{"compound": "hydroxylated (001) surface of anatase TiO2 with 4.7 terminal OH groups per nm²", "system": "surface Ti atom (bonded to 6 O; 1.5 Å below the adsorbate-free surface's top heavy atom) beside intact adsorbed MoF6, θ = 0.78 nm⁻²", "method": "PBEsol ΔSCF on r2SCAN+rVV10 geometries", "remark": "its lab check passed, but had no case like this; the real surface's full reconstruction is left out; its calibration, in a metal, may not carry over; at best metastable, as a reacted form is lower; less sure for a transition metal in a compound", "BE(Ti 2p3/2) relative to E_vac of the surface prior to adsorption (single-line experimental calibration) [eV]": 463.02}
{"compound": "bare TiN(100)", "system": "surface Ti atom (bonded to 5 N, and to N of the adsorbate; 0.2 Å above the adsorbate-free surface's top heavy atom) beside the adsorbed product of the step SiH2(NHtBu)2 → SiH2(NHtBu)* + NHtBu*, coverage 0.86 per nm²", "method": "r2SCAN ΔSCF on r2SCAN+rVV10 geometries", "remark": "its lab check passed, but had no case like this; the program warned about the relaxation's electronic state; its calibration, in a metal, may not carry over; the product may have lower forms", "Ti 2p3/2 binding energy (referenced to the Fermi level, calibrated to one measured line) [eV]": 455.27}